Computed values

Task: estimate the SevenNet-0 (machine-learned potential) result for a Co-for-Fe substitution (14-fold site) in Al3Fe4B2 (space group P4/mmm) (1 in 16).
Answer: energy of substitution -0.16 eV

Q: What does r²SCAN give for Pb substituting for Al in PtPd2Al (space group Fmmm) (1 in 8)?
A: The energy of substitution is 2.10 eV.

Task: estimate the r²SCAN result for a Pb-for-Al substitution (3-fold site) in Al2Hf2Si2C5 (space group R3m) (1 in 8).
Answer: energy of substitution 5.67 eV

Task: estimate the GGA-PBEsol result for a Mo-for-Zr substitution (13-fold site) in Zr3Co2Si4 (space group C2/m) (1 in 9).
Answer: energy of substitution 1.52 eV